First-principles data

bare Cu(111), surface Cu atom (bonded to 9 Cu, and to N of the adsorbate; 0.1 Å above the adsorbate-free surface's top heavy atom; one of 2 alike) beside the adsorbed product of the step NH2* → NH* + H* (earlier: NH2 is adsorbed alone), coverage 1.14 per nm²
functional: r²SCAN+rVV10
remark: the product may have lower forms
shortest Cu–Cu bond length: 2.46 Å
Cu-Cu bond length (max): 2.69 Å
length of the Cu-N bond to the adsorbed species: 1.87 Å